First-principles data

DD-r2SCAN run on monoclinic hafnium(IV) oxide in #14, pair made of a N substitutional on O and a H interstitial, on the O site with 3 Hf neighbours at a mean 2.08 Å, net spin 1 μB at charge +1 and 0 μB at charge 0 (remark: one charge is never the lowest (negative U)) finished: mass-weighted structural difference ΔQ = (Σ mi ΔR_i²)^½ between charge states +1 and 0 = 2.92 amu^½ Å, largest single-atom relaxation between charge states +1 and 0 = 0.24 Å